1. Si(001)-(2×1):H, reaction Si2H6(g) + H* → Si2H5* + H2(g) (exchange with a surface group; the molecule's Si atom gives one of its own H atoms to the leaving group, and takes the surface's) at a surface Ge atom next to Si, 2.36 nm² simulation cell: r2SCAN+rVV10 (remark: not checked against measurements) energy barrier measured from the adsorbed state 2.18 eV, transition-state energy relative to the separated reactants 1.84 eV, barrier for the back reaction of the adsorbed products 2.32 eV, overall activation energy, largest rise from any state to a later one, with desorption included 2.18 eV
2. Si(100)-(2×1), with one H on each dimer atom, etch step (*Si)SiH3 → *SiH + SiH2(g) (SiH2 leaving; once the site has reacted with 2 H2), 1.18 nm² cell: rev-vdW-DF2//r2SCAN+rVV10 (remark: r2SCAN+rVV10 missed its lab check on barriers; a lower path may exist; the products lie above the transition state; the saddle covers only part of the step) activation energy 1.55 eV, overall activation energy (maximum energy rise from any state to any later state, desorption included) 2.60 eV
3. methyl-functionalized amorphous SiO$_2$ (model of SiOCH) with 2.8 Si-CH$_3$/nm² and 1.4 OH/nm², reaction O-H* + RuCp2 → O-Ru(C5H5)* + CpH (RuCp2 = bis(cyclopentadienyl)ruthenium), 1.45 nm² periodic slab model: ωB97M-V//r2SCAN+rVV10 (remark: r2SCAN+rVV10 missed its lab check on barriers; a lower path may exist; one patch of a glass that a learned potential made; the slab may have a lower form) reaction barrier from the adsorbed state 2.46 eV, transition-state energy relative to the separated reactants 1.65 eV
4. β-Si$_3$N$_4$(0001) with a mixed termination of 6.0 OH nm⁻² and 6.0 NH nm⁻², etch step (*N)2(*NH)Si(OH) + HF(g) → (*N)2SiF(OH)···*NH2 (HF adding across the Si-N back bond (to *NH), with a neighbouring group of the surface as the proton's relay), lateral cell size: 1.50 nm²: HSE06-D3(BJ)//r2SCAN+rVV10 with a ωB97M-V cluster correction (remark: r2SCAN+rVV10 missed its lab check on barriers; the surface is metastable, as it has a lower form) activation energy E$_a$ with respect to the adsorbed reactant state 1.05 eV, transition-state energy relative to the separated reactants 0.62 eV, reverse activation energy 0.18 eV
5. OH-terminated amorphous TiO$_2$ (4.1 OH nm⁻²), reaction C2H3O2* + H2O → AcOH + OH* at a full inhibitor layer of acetic acid (bound by AcOH + OH* → C2H3O2* + H2O; 4.1 per nm²), 1.46 nm² periodic slab model: optB88-vdW//r2SCAN+rVV10 (remark: r2SCAN+rVV10 missed its lab check on layers' densities and losses; includes a rearrangement of the surface; one patch of a glass that a learned potential made) reaction barrier from the adsorbed state 0.01 eV
6. clean (100)-oriented TiN surface, reaction Ru(EtCp)(dmpd) → Ru(EtCp)* + dmpd* (Ru(EtCp)(dmpd) = (2,4-dimethylpentadienyl)(ethylcyclopentadienyl)ruthenium) at a full inhibitor layer of butanethiol (bound by BuSH → C4H9S* + ½ H2; 5.6 per nm²), less one molecule per cell,, 1.78 nm² periodic slab model: rev-vdW-DF2//r2SCAN+rVV10 (remark: not checked against measurements; from a constrained structure, not a true saddle; its electronic state is in doubt; the inhibitors move aside, over an unknown barrier; the reference layer relaxed to a lower form) reaction barrier from the adsorbed state 8.74 eV
7. OH-terminated amorphous Al$_2$O$_3$ (7.2 OH nm⁻²), reaction O-H* + Ru(cymene)(chd) → O-Ru(cymene)(chd·H)* (Ru(cymene)(chd) = (1,3-cyclohexadiene)(p-cymene)ruthenium), 1.11 nm² periodic slab model: rev-vdW-DF2//r2SCAN+rVV10 (remark: r2SCAN+rVV10 missed its lab check on barriers; a lower path may exist; crowded by its periodic images; includes a surface proton's move; one patch of a glass that a learned potential made; the saddle may be that of another motion; the slab has a lower form) reaction barrier from the adsorbed state 1.01 eV